Simulation summary

ordered Ta0.5Nb1.5CSb in #156
functional: r2SCAN+SOC
formation energy per atom: -0.5 eV atom⁻¹

LaCuO2 in #194
functional: DFT-PBEsol
formation energy per atom: -2.3 eV atom⁻¹

Y2ZnAl in #38
functional: PET-OMAD-S (machine-learned potential)
formation energy per atom: -0.4 eV atom⁻¹

Ga6AsSb5 in #156
functional: DFT-HSE06
remark: doubtful: it includes the strain energy of another functional's geometry
formation energy per atom: -0.3 eV atom⁻¹

HfZrPtSe6 in #8
functional: rVV10
formation energy per atom: -0.9 eV atom⁻¹

Na2CuTaS4 in #121
functional: PET-OMat-S (machine-learned potential)
formation energy per atom: -0.9 eV atom⁻¹

Sc6Sn2C in #225
functional: DFT-r2SCAN
formation energy per atom: -0.7 eV atom⁻¹

CsCaAs in #129
functional: mBEEF
formation energy per atom: -1.0 eV atom⁻¹